First-principles data

At the r²SCAN-D4//ωB97X-D3(BJ) level, the gas-phase dissociation Al(allyl)Me2 → Al(allyl)Me + CH3 (remark: not checked against measurements) shows a BDE at 0 K of 3.02 eV.
According to B2GP-PLYP-D3(BJ)//ωB97X-D3(BJ), the gas-phase ion-pair formation e⁻ + NMe2Pr → (CH3)2NCHCH2CH3⁺ + H⁻ + e⁻ (parent molecule: N,N-dimethylpropylamine) (remark: not checked against measurements) has a thermochemical threshold at 0 K of 8.28 eV.
At the HSE06 on r²SCAN geometries level, an O atom (bonded to 3 In and 1 Zn at 1.97 to 2.43 Å) in a-In–Ga–Zn–O with cation ratio In:Ga:Zn = 10:1:1 (defect-free quenched configuration #3) (remark: such values missed their lab check; a learned potential made the glass) shows a nuclear quadrupole coupling constant C_Q of ¹⁷O of 3.25 MHz.
According to rev-vdW-DF2, WBr(ads) + H(ads) → W(ads) + HBr(ads) on Si-terminated tetragonal WSi2(112) (remark: this method puts whole depositions too far uphill) has an energy change of the surface reaction, each species adsorbed on its own of 2.86 eV.
At the GGA-PBEsol level, randomly distributed Al_Ti substitutional defects in tetragonal TiAl (space group No. 123) (defect-to-lattice-site ratio 5.9:100, corresponding to 12% of the titanium positions) shows a ρ of 3.81 g/cm^3 and a ΔV/V_0 vs. the defect-free crystal with equal site count (uncertainty ≥ 0.5 percentage points) of 0.0 %.
At the harmonic transition-state theory on optB88-vdW//rev-vdW-DF2 level, N(CH3)2_ad → CH3NCH2_ad + H_ad on the (010) facet of ScSi terminated by both Sc and Si (axis lengths c < a < b) (remark: the same calculation in rev-vdW-DF2 missed its lab check on barriers; the program warned about an electronic state) shows a log10 of the reverse rate coefficient in s⁻¹ per surface site at 300 °C, for unit coverages of the reacting species of 6.1.
At the r²SCAN+rVV10 level, the removal of one surface atom as SiHCl2(g) on (2×1)-reconstructed Si(100) carrying one H on every dimer atom and 2.5 adsorbed HCl/nm² (in-plane supercell area: 1.18 nm2) (remark: not checked against measurements; a rebuilt layer, which a real surface needn't reach; an upper bound) shows a ΔE_removal at the most favorable site found, with any ligands drawn from the surface of 3.12 eV.
According to scalar-relativistic MP2, the isolated neutral Mn–Ru diatomic system (lowest electronic state found, head-on collision, vs. center-of-mass energy) (remark: not checked against measurements; less sure, as one determinant describes the pair poorly) has a distance of closest approach r_0 at E = 1000 eV of 0.598 Å.
At the DD-r²SCAN level, interstitial O (O_i) in alpha-Al2O3 (μ_tot(q = 0) = 0 μB, μ_tot(q = -1) = 1 μB) (remark: one charge is never the lowest (negative U)) shows a mass-weighted atomic displacement between the relaxed 0 and -1 charge states of 2.84 amu^½ Å and a largest single-atom relaxation between charge states 0 and -1 of 0.32 Å.
According to RPBE ΔSCF on r²SCAN+rVV10 geometries, a B atom (in B2H4; bonded to 2 H and B, and to 2 Ru of the surface) of reacted B2H6 (split into B2H4 (on Ru) and 2 × H (on Ru)) on clean RuAl(110) (coverage 1.00 × 10¹⁴ cm⁻²) (remark: not checked against measurements; other products may be lower) has a B 1s CLS (reference: B bonded to 4 H and B in B2H6 gas, adsorbate-free surface WF added) of -2.84 eV.
According to r²SCAN+rVV10 on rev-vdW-DF2 geometries, an ordered monolayer of the thiol C12H10S (R-SH → RS* + ½ H2, R = biphenyl-4-yl) on bare Cu(111) (3.64 molecules per nm², 1 per cell) (remark: this kind of calculation missed its lab check; without the metal adatoms that real thiolates bind; such changes were mostly too negative) has a Φ_coated − Φ_uncoated of -1.10 eV.
At the r²SCAN+rVV10 level, the reaction Cl* → Cl(g) (desorption of a radical) at a surface C atom on otherwise H-covered 4H-SiC(000-1) (a neighbouring C bears H, 0.98 nm² cell) shows a length of the C-Cl bond before it breaks of 1.84 Å.
According to PBEsol on r²SCAN geometries, Br substituting for Te at the (111) coherent twin boundary in cubic CdTe (space group No. 216) (rotation-type twin, total supercell charge +1) (remark: not checked against measurements) has a dopant segregation energy at the site closest to the fault plane, taken from the side of the polar fault with the lower dopant energy, negative values meaning segregation is favored of -0.012 eV.
At the GGA-PBEsol level, wurtzite GaN doped with 50% Sc on the cation sites ((0001) film with ε_xx = ε_yy = -3% in the film plane, one Ga24Sc24N48 SQS supercell, all dipoles reversed together via the layered hexagonal structure) (remark: not checked against measurements) shows a polarization reversal barrier of 346.2 meV per formula unit and an energy of the switched state relative to the initial state, with the dopant sites unchanged of 0.6 meV per formula unit.
At the r²SCAN+rVV10 level, a single Cu adatom on bare monoclinic HfO2(-111) (remark: this method missed its lab check on barriers; the search for paths was incomplete; a lower route may have been missed) shows an E_a for hopping along the fast-diffusion direction of 0.762 eV.
At the GGA-PBEsol level, the noncentrosymmetric orthorhombic Pca2₁ polymorph of ZrO2 ((111) film, +2% biaxial strain, homogeneous switching with exchange of the polar and spacer layers) (remark: not checked against measurements; another path to the same state is lower) shows a polarization reversal barrier of 78.7 meV per formula unit.